| Compound | Symmetry | System | Theory | Remark | Mean outward displacement of first-shell atoms from the defect site [angstrom] | Largest displacement of a host atom [angstrom] |
|---|---|---|---|---|---|---|
| HfS₄Zr | C2/c | v_Zr×, 36-atom cell | r2SCAN+D3(BJ) | - | -0.164 | 0.814 |
| Cu₃Pt₂ | C2/m | v_Pt×, 30-atom cell | DFT-r2SCAN | - | -0.047 | 0.082 |
| Br₅ClRb₂W | I4mm | v_Br× (site 1 of 2), 36-atom cell | DFT-r2SCAN | - | 0.437 | 0.437 |
| Ga₃Mg₂Ru | R3̄m | Ga_Ru×, 24-atom cell | DFT-r2SCAN | - | 0.023 | 0.066 |
| NiPdSnTi | F4̄3m | v_Pd×, 32-atom cell | DFT-r2SCAN | - | -0.107 | 0.170 |
| AgAu₉Mn₂ | P4/mmm | v_Mn×, 24-atom cell | DFT-r2SCAN | not the ground state | -0.023 | 0.058 |
| CoIr₂Ru | I4̄m2 | v_Co×, 32-atom cell | DFT-r2SCAN | - | 0.001 | 0.029 |
| C₄NbTaTi₂ | Pmmm | v_C× (next to 2 Nb, 2 Ta and 2 Ti), 32-atom cell | DFT-r2SCAN | - | 0.098 | 0.102 |
| Cr₂TaW | Fm3̄m | v_Cr×, 32-atom cell | DFT-r2SCAN | - | -0.051 | 0.109 |
| FeGe₂Ti₆ | P6̄2m | v_Ti× (13-fold site), 27-atom cell | DFT-PBEsol | - | -0.021 | 0.128 |
| Li5CrCl8 | Cmmm | neutral Cr-on-Li antisite (site 2 of 2), 28-atom cell | DFT-r2SCAN | - | -0.043 | 0.187 |
| La2Rh4Ge3Si | P-4m2 | neutral Ge vacancy (4-fold site), 40-atom cell | DFT-r2SCAN | - | -0.586 | 0.587 |
| In2GaP3 | Cm | neutral P vacancy (site 1 of 6), 36-atom cell | DFT-r2SCAN | - | -0.046 | 0.791 |
| B₂MoNi | P2₁/m | v_Ni×, 32-atom cell | DFT-r2SCAN | - | -0.052 | 0.170 |
| Al₁₆Ru₇Ti₆ | Fm3̄m | Al_Ti×, 29-atom cell | DFT-r2SCAN | - | -0.128 | 0.411 |
| HgIn2S4 | I41/amd | neutral In vacancy, 28-atom cell | DFT-r2SCAN | - | -0.009 | 0.143 |
| Cu2Te | C2/m | neutral Te vacancy, 24-atom cell | r2SCAN+D3(BJ) | - | -0.076 | 0.348 |
| HTaTe₂ | R3m | v_H×, 28-atom cell | r2SCAN+D3(BJ) | - | 0.104 | 0.104 |
| HgS₄Te₂Zn₅ | R3 | v_S× (site 2 of 2), 24-atom cell | DFT-PBEsol | - | -0.277 | 1.429 |
| Ge₂Ni₂Pd₄Si | Amm2 | v_Si×, 36-atom cell | DFT-r2SCAN | - | -0.043 | 0.177 |
| BaITe | C2/m | v_I×, 30-atom cell | DFT-r2SCAN | - | 0.239 | 0.285 |
| CaCuGaPd | R3m | Ca_Pd×, 32-atom cell | DFT-r2SCAN | - | 0.121 | 0.441 |
| FeO₆Sb₂ | P4₂/mnm | v_O× (site 1 of 2), 36-atom cell | DFT-r2SCAN | - | -0.043 | 0.166 |
| GaIn₃P₃Sb | Amm2 | v_P× (next to 1 Ga and 3 In), 32-atom cell | DFT-r2SCAN | - | -0.144 | 0.641 |